Calculated properties

Formula  Symmetry  Case  Theory  Result
La4AsP3  R-3m  -  r2SCAN meta-GGA  crystallographic density D_x 5.28 g/cm³; decomposition energy ΔE_d (compound minus competing phases) 1 meV/atom; cohesive energy per atom 5.42 eV/atom
Heusler Cu2TiAl  -  -  r2SCAN meta-GGA  crystallographic density D_x 6.27 g/cm³; decomposition energy ΔE_d (compound minus competing phases) -40 meV/atom; cohesive energy per atom 4.35 eV/atom; N(E_F) 0.40 per eV per atom
Fe5Al4  I4/mmm  transition: Curie  PBE linear response, Monte Carlo  linear-response Curie temperature T_C 661 K
LiBO2 (lithium metaborate)  Pna21  -  the Bethe-Salpeter equation (on r2SCAN's bands)  BSE-calculated electron–hole binding energy of the lowest-lying spin-singlet exciton 1.429 eV; E(first bright exciton) − E(S_1) 195 meV; E(first non-dark singlet) − E(S_1) 195 meV; exciton singlet–triplet splitting 249.6 meV